Computed values

[RPBE at r2SCAN's lattice] low quartz (SiO2), H-vacancy pair (H_i–Vac_O), charge state +1, C1 symmetry (remark: further local modes may be missing): bond length r(H–Si) in the defect centre = 1.468 Å
[PBEsol at r2SCAN's lattice] Si, H-vacancy pair (H_i–Vac_Si), q = 0, point group Cs: length of the H–Si bond at the defect center in a supercell of 64 lattice sites with single-k-point sampling = 1.519 Å
[r2SCAN meta-GGA] 4H-SiC, H-Cl pair (H_i–Cl_C), 4H structure, net charge +2, Cs-symmetric geometry (remark: the structure may be metastable in r2SCAN): bond length r(H–Si) in the defect centre = 1.470 Å, total spin moment m_spin = 0 μ_B
[r2SCAN meta-GGA] HfSiO4 [I41/amd], vacancy of O next to interstitial H, charge -3, C1 symmetry: bond length r(H–Si) in the defect centre = 1.743 Å, total spin moment m_spin = 0 μ_B
[r2SCAN meta-GGA] Si2N2O [Cmc2_1], H-O pair (H_i–O_N), charge state 0, C1 symmetry: bond length r(H–Si) in the defect centre = 1.460 Å, interatomic distance d_O–Si from the defect O, averaged over 2 adjacent Si atoms = 1.635 Å, total spin moment m_spin = 0 μ_B